Simulation summary

With r2SCAN, we obtain for Ce3SiN5 (space group I4/mcm) a minimum Si–N interatomic distance of 1.74 Å and a minimum Ce–N interatomic distance of 2.31 Å.
With r2SCAN+rVV10 shifted to the HSE06 gap, we obtain for IF3 (space group Pnma) an energy at which direct absorption first reaches 1 per micrometre of 3.75 eV, a computed onset–gap separation (E_onset − E_gap) of 0.16 eV, an energy at which direct absorption first reaches 10 per micrometre of 4.10 eV, an α_direct at λ = 589 nm of 0.00 per μm and an ideal solar conversion efficiency of a 0.5 micron thick PV cell without phonon-assisted absorption of 0.4 %.
With r2SCAN, we obtain for Sr4Nb3O10 (space group I4/mmm) a Nb 4d PDOS per atom integrated over occupied states of 3.0, a DOS-weighted average of E − EF over occupied Nb 4d states of -5.66 eV, an O 2p PDOS per atom integrated over occupied states of 5.1 and a DOS-weighted average of E − EF over occupied O 2p states of -6.05 eV.
Calculations on Co2RhSe4 (space group P-1) with r2SCAN yield a Vzz(Co) of -4.62 ×10²¹ V/m², an EFG asymmetry parameter η at the Co site of 0.51, a Co NQCC (absolute value) of 46.9 MHz, a Co NQR frequency ν_NQR (highest line) of 9.79 MHz, a Vzz(Rh) of -3.19 ×10²¹ V/m² and an EFG asymmetry parameter η at the Rh site of 0.40.
Calculations on C8H7N3O3 (space group Cc) with r2SCAN+rVV10 yield an average Bader volume of C of 9.9 Å3, an average Bader volume of H of 5.3 Å3, an average Bader volume of O of 17.1 Å3 and an average Bader volume of N of 10.9 Å3.
With r2SCAN, we obtain for MgZr2S4 (space group P2/m) a minimum Zr–S interatomic distance of 2.58 Å and a minimum Mg–S interatomic distance of 2.59 Å.
With r2SCAN+rVV10, we obtain for NaGa4I5 (space group I4/m) an electron density-of-states effective mass of 0.88 m₀, an effective DOS Nc (T = 300 K) of 2.1e+19 cm^-3, an energy difference between the first and second conduction bands of 0.41 eV, a mh of 0.47 m₀, a m*_DOS,h of 1.6 m₀ and an effective density of states for holes at T = 300 K of 5.2e+19 cm^-3.
Calculations on LaNiF5 (space group C2/c) with r2SCAN+U yield a bulk-to-shear modulus ratio of 3.17, a compressional wave velocity of 5.22 km/s, a transverse speed of sound of 2.46 km/s, a Debye velocity of 2.77 km/s, a Debye temperature of 327 K and a theoretical minimum κL of 0.89 W/(m K).
With r2SCAN, we obtain for Tl8Bi (space group I4/mmm) a Tl 6s PDOS per atom integrated over occupied states of 1.6, a DOS-weighted average of E − EF over occupied Tl 6s states of -5.71 eV, a Tl 6p PDOS per atom integrated over occupied states of 1.4, a DOS-weighted average of E − EF over occupied Tl 6p states of -3.27 eV, a Bi 6s PDOS per atom integrated over occupied states of 1.8 and a DOS-weighted average of E − EF over occupied Bi 6s states of -10.45 eV.
With r2SCAN, we obtain for CoRh5Ir2 (space group I4/mmm) an average Bader charge of Co of 0.47 e, an average Bader charge of Rh of -0.06 e and an average Bader charge of Ir of -0.09 e.
Calculations on BaCd2S3 (space group Cmc21) with HSE06 yield a computed bandgap of 2.69 eV.
With r2SCAN, we obtain for La7Zn (space group Fm-3m) a Vzz(Zn) of 0.00 ×10²¹ V/m².
With r2SCAN, we obtain for Mg4InSn3 (space group Pmmm) a C44 of 17.0 GPa, a C55 of 9.2 GPa and a C66 of 13.4 GPa.
With HSE06, we obtain for CaYbGe2N4 (space group I-4) a computed smallest direct gap of 2.07 eV, a computed electronic band gap Eg with SOC included of 1.46 eV and a computed direct band gap with SOC of 1.46 eV.
Calculations on AgInF4 (space group P21/c) with r2SCAN shifted to the HSE06 gap yield a static refractive index n(0) of 1.58, an optical dielectric constant of 2.50, an index of refraction n for 589 nm light of 1.60, an optical birefringence (λ → ∞) of 0.026, a 589 nm birefringence of 0.028 and an energy at which direct absorption first reaches 1 per micrometre of 3.56 eV.
Calculations on Ca2LaCuSe4 (space group Cmcm) with r2SCAN+rVV10 shifted to the HSE06 gap yield a computed onset–gap separation (E_onset − E_gap) of 0.83 eV, an energy at which direct absorption first reaches 10 per micrometre of 3.08 eV, an α_direct at λ = 589 nm of 0.00 per μm and an ideal solar conversion efficiency of a 0.5 micron thick PV cell without phonon-assisted absorption of 8.4 %.
Calculations on YSbAs2 (space group Pm) with r2SCAN+rVV10 yield an average Bader charge of Y of 1.85 e, an average Bader charge of Sb of 0.44 e and an average Bader charge of As of -1.14 e.
With r2SCAN, we obtain for TiWZn (space group P4/nmm) a Vzz(Zn) of -2.85 ×10²¹ V/m², an EFG asymmetry parameter η at the Zn site of 0.00, a Zn NQCC (absolute value) of 8.42 MHz and a Zn NQR frequency ν_NQR (highest line) of 2.53 MHz.
With r2SCAN, we obtain for Al2Si2O7 (space group C2/c) an average Bader charge of Al of 2.60 e, an average Bader charge of Si of 3.34 e and an average Bader charge of O of -1.70 e.
Calculations on Y2Cu2In3 (space group C2/m) with r2SCAN yield a hyperbolic window width of 0.00 eV and a ⟨ε2^inter⟩ (800–2500 nm) of 43.
With r2SCAN, we obtain for Ca2HfTiAs4 (space group P2/m) an incompressibility of 78 GPa.
With r2SCAN+U, we obtain for BaYCuFeO5 (space group P4mm) an effective mass of conduction electrons within the a–b plane of 0.65 m₀.
With HSE06, we obtain for Sn2PoSe6 (space group C2/m) a computed smallest direct gap of 1.60 eV, a computed electronic band gap Eg with SOC included of 0.89 eV and a computed direct band gap with SOC of 1.40 eV.
With r2SCAN+rVV10, we obtain for RbPuSnBr6 (space group P1) an electron effective mass me* at 7° to [1−11] of 27 m₀.